First-principles data

r2SCAN with HSE06 band edges run on GaMg2N4P [Pmn21], nitrogen-on-gallium antisite defect finished: unpaired electron number in the q = +2 state = 0.00, unpaired electron number in the q = +1 state = 1, unpaired electron number in the q = 0 state = 0.00, unpaired electron number in the q = -1 state = 1, unpaired electron number in the q = -2 state = 0.00
r2SCAN with HSE06 band edges run on BeCu2S4Si [I-42m], sulfur-site nitrogen, in the growth limit that most favours this defect finished: formation energy in the 0 charge state with the Fermi level at the valence band maximum = 2.10 eV, formation energy in the -1 charge state with the Fermi level at the valence band maximum = 2.97 eV
r2SCAN with HSE06 band edges run on Ag2InO4Sc [P-3m1], vacancy on the oxygen sublattice, Wyckoff position 2d (1/3, 2/3, 0.08) (remark: further charges may be stable) finished: (1+/2+) double donor level above the valence band = 0.93 eV, (1+/2+) double donor level below the conduction band = 1.24 eV, (0/1+) donor level above the valence band = 1.55 eV, (0/1+) donor level below the conduction band = 0.62 eV
r2SCAN meta-GGA run on Ta0.75Ho0.25B2 [P6/mmm], random alloy finished: formation enthalpy = -0.73 eV/atom
r2SCAN with HSE06 band edges run on 9R-barium metasilicate, silicon-site cobalt, growth environment most conducive to this defect, lattice site 6c (0, 0, 0.38) (remark: Its formation energy is below zero at every Fermi level, so either the crystal takes up this defect in bulk, or a competing phase that would limit it isn't listed) finished: formation energy (EF = Eg/2) = -2.44 eV
r2SCAN+rVV10 with HSE06 band edges run on Se2SrTe [Pm], hydrogen interstitial defect, in the growth limit that most favours this defect finished: formation energy (EF = Eg/2) = 1.24 eV
r2SCAN meta-GGA run on Sr2ScSbO6 [P21/c], (10-1) surface, ending in O over O and O finished: Δz of surface O (positive away from the slab center) = -0.35 Å
r2SCAN+rVV10 run on C5H8O5Zn [P21/c], (100) surface, ending in H over H finished: Δz of surface H (positive away from the slab center) = -0.01 Å
r2SCAN with HSE06 band edges run on O26Si4Sr3Ta6 [P-62m], vacancy on the silicon sublattice finished: (4−/3−) transition level above the valence band = 2.48 eV, (4−/3−) transition level below the conduction band = 2.23 eV
r2SCAN meta-GGA run on AgCu2SbS4 [I-42m], (102) surface, ending in AgCu2SbS4 over AgCu2SbS4 finished: surface energy per unit area = 0.35 J/m²
HSE06 hybrid DFT run on Cd2MgSe4Zn [I-4], (110) slab, Se-terminated, with MgCd beneath, from the bulk band edges finished: valence band maximum below the vacuum level = 6.36 eV
r2SCAN meta-GGA run on gamma-germanium nitride [Fd-3m], (110) slab, terminated by half a layer of N, with half a layer of Ge, half a layer of N and Ge2N2 beneath finished: Δz of surface N (positive away from the slab center) = 0.08 Å
r2SCAN+rVV10 run on CuPS4Sr [I-4], (112) slab, S-terminated, with SrCuP beneath, from the bulk band edges finished: EA = 3.39 eV
r2SCAN+rVV10 run on Cu2InAlTe4 [I-4], (101) surface, ending in Te over In, from the bulk band edges finished: EA = 3.93 eV
r2SCAN meta-GGA run on ordered GaAs0.875P0.125 [F-43m], (110) slab, Ga4As4-terminated, with Ga4As3P beneath, from the bulk band edges finished: valence band maximum below the vacuum level = 5.15 eV
r2SCAN meta-GGA run on chondrodite (F2Mg5O8Si2), (10-2) slab, F-terminated, with Mg beneath, from the bulk band edges finished: valence band maximum below the vacuum level = 6.69 eV
r2SCAN meta-GGA run on CMn3Zn [Pm-3m], (110) slab, terminated by half a layer of Mn, with MnZnC beneath finished: electron work function = 3.44 eV
r2SCAN on a learned potential's paths run on BaSr2Ag4 [Immm], Ag migration by the vacancy mechanism, path: the easiest finished: activation barrier for hopping = 0.54 eV
r2SCAN+rVV10 with HSE06 band edges run on AlBa2Se5Y [P-1], aluminum-site magnesium, in the growth limit that most favours this defect (remark: further charges may be stable) finished: formation energy (EF = Eg/2) = 0.32 eV
r2SCAN+U run on perovskite calcium ferrate(IV) [Pnma] finished: magnetic moment per atom = 0.80 Bohr magnetons per atom
r2SCAN+rVV10 run on ordered Hg0.5Zn0.5Te [I-42d], (110) slab, Te-terminated, with HgZn beneath finished: mean of the two principal surface stresses (tension positive) = 0.3 N/m
DD-RSH-CAM run on luzonite Ga0.75Al0.25As, arsenic-on-aluminum antisite defect finished: (1+/2+) double donor level above the valence band = 0.71 eV, (1+/2+) double donor level below the conduction band = 1.13 eV, (0/1+) donor level above the valence band = 1.11 eV, (0/1+) donor level below the conduction band = 0.73 eV
r2SCAN with HSE06 band edges run on rutile (titanium dioxide), sodium interstitial defect (remark: further charges may be stable) finished: (0/1+) donor level above the valence band = 3.23 eV, (0/1+) donor level below the conduction band = 0.15 eV
r2SCAN meta-GGA run on CsCl-type InRh, (100) slab, terminated by half a layer of In, with Rh beneath finished: electron work function = 4.07 eV
r2SCAN with HSE06 band edges run on CoSbS3 [Pnma], S vacancy, site 4c at 0.28 0.25 0.21 (remark: further charges may be stable) finished: photoluminescence linewidth at 300 K for recombination of a valence-band hole with the defect in charge state -1 = 0.22 eV
r2SCAN with HSE06 band edges run on HKNa2O2 [I4mm], vacancy on the potassium sublattice (remark: further charges may be stable) finished: zero-phonon line for electron capture in charge state 0 = 2.56 eV, E_rel (e⁻ capture at q = 0) = 0.88 eV, mean phonon energy of the q → q − 1 electron-capture transition with q = 0 = 77 meV, lower bound on the Huang–Rhys factor S for electron capture in charge state 0 = 11.5, classical electron capture barrier ΔEb (initial charge 0) = 0.80 eV, PL peak position for radiative electron capture by the 0 charge state = 1.68 eV
r2SCAN+U run on Cs2KMn3F12 [C2/c], (001) surface, ending in half a plane of K over Cs finished: average surface formation energy = 0.35 J/m², filled surface-state position with respect to the VB maximum = 0.14 eV, mean direction-averaged surface stress (tensile positive) = 0.1 N/m
r2SCAN with HSE06 band edges run on cubic perovskite potassium magnesium fluoride, vacancy on the fluorine sublattice finished: photoluminescence linewidth at 300 K for recombination of a valence-band hole with the defect in charge state 0 = 0.81 eV
r2SCAN with HSE06 band edges run on As2Ba3O16P4 [C2/c], oxygen-site chlorine, Wyckoff site 8f, x = 0.08, y = 0.07, z = 0.07, optimal growth conditions for forming this defect (remark: further charges may be stable) finished: formation energy in the +1 charge state with the Fermi level at the valence band maximum = -1.09 eV
HSE06 hybrid DFT run on zinc oxide (ZnO), complex formed by zinc-site tin and zinc-site copper finished: complex binding energy (> 0 is attractive) for (Cu_Zn–Sn_Zn)^2+ formed from Cu_Zn^0 + Sn_Zn^2+ = 0.18 eV, complex binding energy (> 0 is attractive) for (Cu_Zn–Sn_Zn)^1+ formed from Cu_Zn^0 + Sn_Zn^1+ = 0.71 eV
r2SCAN meta-GGA run on AuSn2 [Pbca], dilute Al solute (remark: it replaces Sn) finished: dissolution energy at saturation = 0.58 eV, solute relaxation volume = -7.5 Å³ per solute atom
r2SCAN with HSE06 band edges run on majindeite (Mg2Mo3O8), oxygen-site fluorine, Wyckoff site 2a, (x, y, z) = (0, 0, 0.08), atomic chemical potentials minimizing the defect formation energy (remark: further charges may be stable) finished: formation energy (EF = Eg/2) = 0.49 eV